Calculated properties

formula; system; theory; remark; result
In2O3 (Ia-3) with Zr on 3.12% of the In sites (9.5×10²⁰ cm⁻³); periodic array of neutral dopants, site beside 6 O, at the undoped r2SCAN lattice, site symmetry 2, no spin-orbit coupling; TASK on r²SCAN geometries; "not checked against measurements; another form is close in energy, and other methods may prefer it"; "doped-to-undoped band velocity ratio at the Fermi surface, corrected for supercell band folding 0.98; unfolded-band spectral weight at k_F 98 %; Zr-projected weight of the band at E_F 0.4 %; projected weight of the undoped band on the atom to be replaced, at the Fermi surface 1.7 %"
zinc-blende SiC (3C, F-43m) with 6.25% As substitution on the Si sublattice (3.0×10²¹ dopants/cm³); non-SOC calculation, ordered array of neutral impurities, host at its undoped r2SCAN lattice constants; LAK on r²SCAN geometries; not checked against measurements; "doped-to-undoped band velocity ratio at the Fermi surface, corrected for supercell band folding 0.98; unfolded-band spectral weight at k_F 99 %; As-projected weight of the band at E_F 8.4 %; projected weight of the undoped band on the atom to be replaced, at the Fermi surface 4.8 %"
zinc-blende SiC (3C, F-43m) with 3.12% Sb substitution on the Si sublattice (1.5×10²¹ dopants/cm³); non-SOC calculation, ordered array of neutral impurities, host at its undoped r2SCAN lattice constants; HSE06 on r²SCAN geometries; not checked against measurements; "doped-to-undoped band velocity ratio at the Fermi surface, corrected for supercell band folding 1; unfolded-band spectral weight at k_F 99 %; Sb-projected weight of the band at E_F 8.2 %; projected weight of the undoped band on the atom to be replaced, at the Fermi surface 2.2 %"
Ge (Fd-3m) with Ga on 1.85% of the Ge sites (8.1×10²⁰ cm⁻³); periodic array of neutral dopants, at the undoped r2SCAN lattice, no spin-orbit coupling, conduction band edge taken at L; LAK on r²SCAN geometries; not checked against measurements; "doped-to-undoped band velocity ratio at the Fermi surface, corrected for supercell band folding 1; unfolded-band spectral weight at k_F 95 %; Ga-projected weight of the band at E_F 3.8 %; projected weight of the undoped band on the atom to be replaced, at the Fermi surface 1.9 %"
Tl-substituted InAs (F-43m, In-site dopant fraction 6.25%, dopant concentration 1.1×10²¹ cm⁻³); neutral dopants in a periodic supercell, lattice constants fixed at the undoped r2SCAN+rVV10 values, without SOC; HSE06 on r²SCAN geometries; not checked against measurements; "doped-to-undoped conduction band velocity ratio at the filling level for one electron per dopant, corrected for supercell band folding 0.99; Bloch spectral weight of the unfolded CB where E_F would lie if each dopant donated one electron 92 %; Tl character of the conduction band at the Fermi level corresponding to one electron per dopant 8.3 %; projection of the pristine host conduction band onto the atom the dopant replaces, at the Fermi energy assuming one electron per dopant 3.3 %"
hexagonal ZnO (P63mc) with Ca substituting for 2.78% of the Zn atoms (1.2×10²¹ cm⁻³); non-SOC calculation, ordered array of neutral impurities, host at its undoped r2SCAN lattice constants; TASK on r²SCAN geometries; not checked against measurements; "doped-to-undoped conduction band velocity ratio at the filling level for one electron per dopant, corrected for supercell band folding 1; Bloch spectral weight of the unfolded CB where E_F would lie if each dopant donated one electron 96 %; Ca character of the conduction band at the Fermi level corresponding to one electron per dopant 0.3 %; projection of the pristine host conduction band onto the atom the dopant replaces, at the Fermi energy assuming one electron per dopant 1.2 %"
heavily Se-doped GaN (P6₃mc) at a doping level of 9.2×10²⁰ cm⁻³ (2.08% of N replaced); non-SOC calculation, ordered array of neutral impurities, host at its undoped r2SCAN lattice constants; LAK on r²SCAN geometries; not checked against measurements; "doped-to-undoped band velocity ratio at the Fermi surface, corrected for supercell band folding 0.99; unfolded-band spectral weight at k_F 95 %; Se-projected weight of the band at E_F 0.6 %; projected weight of the undoped band on the atom to be replaced, at the Fermi surface 1.3 %"
Si (Fd-3m) with Tl on 1.56% of the Si sites (7.7×10²⁰ cm⁻³); periodic array of neutral dopants, at the undoped r2SCAN lattice, no spin-orbit coupling; r2SCAN; "not checked against measurements; the mass is rough, as the band is strongly mixed"; doped-to-undoped band velocity ratio at the Fermi surface, corrected for supercell band folding 0.96